CsPbYO₃ [P2₁/m] by r2SCAN+rVV10 -> volume per atom 19.7 Å^3/atom
SrHg₂O₂Cl₂ [P2₁/c], V(Sr) defect by DD-RSH-CAM -> (0/-2) CTL above the VBM 2.27 eV, (0/-2) CTL below the CBM 2.00 eV
beta-cobalt aluminide, (100)-oriented surface, outermost layer Co, subsurface Al by r2SCAN -> workfunction 4.20 eV
Sr-122 [I4/mmm], neutral V(Sr) defect, strontium chemical potential at its upper limit by r2SCAN -> formation enthalpy 3.16 eV
Cu₂TiSe₃ [C2/m], Fe(Cu) defect, Wyckoff 4i, x = 0.04, y = 0, z = 0.16, growth conditions giving the defect its lowest formation energy by r2SCAN with HSE06 band edges -> ΔEf(q = +1) with the Fermi energy at the VBM -0.01 eV, ΔEf(q = 0) with the Fermi energy at the VBM 0.22 eV, ΔEf(q = -1) with the Fermi energy at the VBM 0.99 eV
Heusler Co2NbAl [Fm-3m], (110) surface, ending in Co2NbAl over Co2NbAl by r2SCAN -> direction-averaged surface stress (tensile positive) 3.2 N/m
MgHg2S3 [Cmc21], Li on Hg's site by HSE06 -> (+1/-1) CTL above the VBM 0.31 eV, (+1/-1) CTL below the CBM 1.45 eV
alpha-MnC₂O₄·2H₂O, (201̄)-oriented surface, outermost layer 2 H, subsurface O and MnC₂O₄ by r2SCAN+U+rVV10 -> change in distance of the outermost H atoms from the slab midplane on relaxation -0.06 angstrom
Ho₃Ag₄Sn₄ [Immm], (001)-oriented surface, outermost layer a half layer of Ho, subsurface HoSn₂ by r2SCAN -> workfunction 3.00 eV
bixbyite indium oxide, Fᵢ–Ge(In) by HSE06 (remark: Ge_In–F_i can rearrange into a lower defect; F_i can rearrange into a lower defect) -> binding energy (Ge(In) (q = +1) + Fᵢ (q = 0) ⇌ (Ge(In)-Fᵢ) (q = +1), energy released on pairing) 0.33 eV, binding energy (Ge(In) (q = +1) + Fᵢ (q = -1) ⇌ (Ge(In)-Fᵢ) (q = 0), energy released on pairing) 0.63 eV
Ca6GaN5 [P63/mcm], Ga on Ca's site by HSE06 -> (+1/0) CTL above the VBM 1.60 eV, (+1/0) CTL below the CBM 0.03 eV
CaCu₂O₃ [Pmmn], neutral V(Ca) defect, calcium chemical potential at its upper limit by r2SCAN -> formation enthalpy 7.60 eV
Cd₂OSe [I4̄2d], Co(Cd) defect, under the most favorable growth conditions for the defect by r2SCAN with HSE06 band edges -> ΔEf(q = +2) with the Fermi energy at the VBM 0.33 eV, ΔEf(q = +1) with the Fermi energy at the VBM -0.13 eV, ΔEf(q = 0) with the Fermi energy at the VBM 0.49 eV
monoclinic gallium oxide, Oᵢ–Oᵢ by r2SCAN -> metastable (+2/+1) CTL above the VBM 0.21 eV, metastable (+1/0) CTL above the VBM 0.66 eV, metastable (0/-1) CTL above the VBM 2.16 eV, metastable (-1/-2) CTL above the VBM 1.69 eV
PbTi₂O₆ [C2/m], Tiᵢ defect by HSE06 (remark: further charges may be stable) -> (+1/0) CTL above the VBM 2.22 eV, (+1/0) CTL below the CBM 0.00 eV
Ag₂BiSbS₄ [Imma], V(S) defect, 8h site at (0, 0.0, 0.75), under the most favorable growth conditions for the defect by r2SCAN with HSE06 band edges (remark: further charges may be stable; By its imaginary polar vibration the perfect crystal would distort at 0 K, and these numbers are for the undistorted form) -> defect formation energy at mid-gap 0.69 eV
Ca4AsNSe [I4mm], (100) surface, ending in Ca4AsNSe over Ca4AsNSe by r2SCAN -> change in distance of the outermost N atoms from the slab midplane on relaxation -0.01 angstrom, change in distance of the outermost As atoms from the slab midplane on relaxation -0.23 angstrom, change in distance of the outermost Se atoms from the slab midplane on relaxation -0.24 angstrom
BeGeAsP [I2₁2₁2₁], (011)-oriented surface, outermost layer a half layer of As, subsurface Be, from the bulk band edges by r2SCAN -> IP 4.74 eV
strontium gallate [P2₁], Ga(Sr) defect, site 2a: 0.2 0 0.04 by r2SCAN with HSE06 band edges -> unpaired-spin count for q = +1 0.00, unpaired-spin count for q = 0 1, unpaired-spin count for q = -1 0.00
C₁₂H₈Hg₂I₄N₆ [P1̄], (111̄)-oriented surface, outermost layer H (out of CH₃), subsurface CH₂ (out of CH₃) and 2 C, from the bulk band edges by r2SCAN+rVV10 -> IP 5.92 eV
Ba6IrO2 [C2/c], (310) surface, ending in Ba over Ba, O, Ba, O, half a plane of Ba and 2 Ba by r2SCAN+rVV10 -> workfunction 2.27 eV
calcium indium sulfide [Cccm], Pm(Ca) defect, under the most favorable growth conditions for the defect by r2SCAN with HSE06 band edges (remark: further charges may be stable) -> defect formation energy at mid-gap -0.25 eV
Ir4Ge5 [P-4c2], (100) surface, ending in Ge over Ge and 4 Ir, from the bulk band edges by r2SCAN -> IP 4.58 eV
hafnium oxide [Pca2₁], Ta(Hf)–Mg(Hf) by HSE06 (remark: some electrons of Mg_Hf–Ta_Hf(-6) may be the host's own; Mg_Hf–Ta_Hf(-6) may not be converged; some electrons of Ta_Hf(-4) may be the host's own) -> binding energy (Mg(Hf) (q = -2) + Ta(Hf) (q = -4) ⇌ (Mg(Hf)-Ta(Hf)) (q = -6), energy released on pairing) -1.04 eV
ordered WSe₀.₅S₁.₅ [Pm], V(W) defect, 1b site (0.49, 0.5, 1.0) by r2SCAN+rVV10 with HSE06 band edges (remark: further charges may be stable) -> unpaired-spin count for q = 0 0.00, unpaired-spin count for q = -1 1, unpaired-spin count for q = -2 0.00, unpaired-spin count for q = -3 1
RhPSe [P2₁3], self-trapped electron by r2SCAN (remark: no self-trapped carrier was found) -> self-trapping energy 0.00 eV
Cu₂CdGeSeS₃ [Cm], V(Se) defect, under the most favorable growth conditions for the defect by r2SCAN with HSE06 band edges (remark: further charges may be stable) -> ΔEf(q = 0) with the Fermi energy at the VBM 1.43 eV
HgCd3Se4 [Pmn21], Se vacancy, site 2a at 0 0.83 0.13 by HSE06 (remark: further charges may be stable) -> (+2/0) CTL above the VBM 0.87 eV, (+2/0) CTL below the CBM 0.27 eV
α-quartz germanium dioxide, Hᵢ–V(O) by HSE06 (remark: shallow levels aren't counted) -> q_min (most negative stable charge) -1 e
CdC₄N₂H₄Cl₂ [C2/m], F(Cl) defect, in equilibrium with the competing phases the host would decompose into by r2SCAN+rVV10 with HSE06 band edges (remark: further charges may be stable) -> ΔEf(q = 0) with the Fermi energy at the VBM 0.40 eV
B-Nb2O5 [C2/c], (100) surface, ending in O over Nb, from the bulk band edges by r2SCAN -> electron affinity (EA) 4.87 eV; vs experimental value: Nb2O5 (phase not stated): electron affinity 4.33 eV
A-type lanthanum oxide, Hᵢ–Ge(La) by PBE0 (remark: some electrons of Ge_La–H_i(-3) may be the host's own; the host may rearrange around Ge_La–H_i(-3)) -> binding energy (Ge(La) (q = -2) + Hᵢ (q = -1) ⇌ (Ge(La)-Hᵢ) (q = -3), energy released on pairing) -0.22 eV